Computed values

Calculations on a Zr atom (bonded to 4 Cl, and to Ru of the surface) of intact adsorbed ZrCl4 on bare Ru(0001) surface (surface concentration Γ = 0.99 nm⁻²) with r2SCAN+rVV10 yield a min. Zr-Cl bond distance of 2.52 Å, a longest Zr–Cl bond length of 2.57 Å, a bond length between adsorbate Zr and surface Ru of 2.36 Å and a vertical offset Δz from the highest non-H atom of the pre-adsorption surface of 2.2 Å.